First-principles data

TaPd2 (Immm, No. 71), Cr replacing Pd (Cr(Pd)), 1-in-18 replacement
functional: optB88-vdW
density of states within about 0.4 eV of the Fermi energy: 0.638 states/eV per atom
spin polarisation near the Fermi level: -3.72 %
net spin magnetisation per cell: 3.565 Bohr magnetons
highest spin magnetic moment among all atomic sites: 2.958 Bohr magnetons

Zr2Ta2WC5 (C2/m), neutral Zr vacancy, 30-atom cell
functional: r2SCAN+rVV10+SOC
density of states within about 0.4 eV of the Fermi energy: 0.253 states/eV per atom

Y2IrRh3Ge4 (C222, No. 21), Pb replacing Ge (Pb(Ge)) (next to 1 Ge and 4 Rh), 1-in-12 replacement
functional: GGA-PBEsol
density of states within about 0.4 eV of the Fermi energy: 0.458 states/eV per atom

MgLa2Au3Ga4 (P-4m2, No. 115)
functional: r2SCAN+SOC
density of states within about 0.4 eV of the Fermi energy: 0.463 states/eV per atom

Ti4ZnN3 (P6_3/mmc, No. 194), Bi replacing Ti (Bi(Ti)) (6-fold site), 12.5% Bi doping
functional: optB88-vdW
density of states within about 0.4 eV of the Fermi energy: 0.489 states/eV per atom

MgZrGa2 (P4/mmm), Zn substituting for Ga, 1 in 16
functional: GGA-PBEsol
density of states within about 0.4 eV of the Fermi energy: 0.314 states/eV per atom

LaMn2BSi2 (P4/mmm), Ga substituting for B, 1 in 4
functional: HSE
density of states within about 0.4 eV of the Fermi energy: 0.231 states/eV per atom

Sc4Te4Se (P-1)
functional: GGA-PBEsol
density of states within about 0.4 eV of the Fermi energy: 0.438 states/eV per atom

Nb2RuCo3 (P63/mmc)
functional: r²SCAN
density of states within about 0.4 eV of the Fermi energy: 1.142 states/eV per atom
spin polarisation near the Fermi level: -14.31 %
highest spin magnetic moment among all atomic sites: 1.592 Bohr magnetons

Y2CuGeBi (P63/mmc)
functional: HSE
density of states within about 0.4 eV of the Fermi energy: 0.180 states/eV per atom

VPt2S4Te2 (P-1, No. 2)
functional: r²SCAN
density of states within about 0.4 eV of the Fermi energy: 0.349 states/eV per atom
spin polarisation near the Fermi level: 49.48 %
highest spin magnetic moment among all atomic sites: 1.610 Bohr magnetons

Sc3N2 (P-3m1, No. 164), neutral H interstitial (H(i)), supercell size: 35 atoms
functional: GGA-PBEsol
density of states within about 0.4 eV of the Fermi energy: 0.384 states/eV per atom

Y5Ru2Ga (Fmmm, No. 69), Ge replacing Ga (Ge(Ga)), 1-in-4 replacement
functional: r2SCAN+rVV10
density of states within about 0.4 eV of the Fermi energy: 0.731 states/eV per atom

Sr2AuIn3 (Cm, No. 8), Cd replacing In (Cd(In)) (site 3 of 3), 1-in-12 replacement
functional: HSE
density of states within about 0.4 eV of the Fermi energy: 0.393 states/eV per atom

Ti4NbAl5 (Cm, No. 8), Cd replacing Al (Cd(Al)) (next to 6 Al, 2 Nb and 4 Ti), 1-in-15 replacement
functional: HSE
density of states within about 0.4 eV of the Fermi energy: 0.507 states/eV per atom

Hf4O (C2/c, No. 15), Ta replacing Hf (Ta(Hf)) (14-fold site), 1-in-24 replacement
functional: BEEF-vdW
density of states within about 0.4 eV of the Fermi energy: 0.615 states/eV per atom